Computed values

DD-PBE0 + transition-state theory with r2SCAN prefactors predicts that H at an interstitial site in amorphous InGaZnO4 formed by cooling at 270 K/ps (N = 168 atoms, sample 4) (remark: a learned potential made the glass; the activation energy is too high, to judge by measurements; the highest saddle's energy is only estimated) has an Ea of defect diffusion in charge state +1, 100–400 °C of 1.41 eV and a log10 of the Arrhenius prefactor of the diffusivity in cm²/s for charge +1 between 100 and 400 °C of -1.8.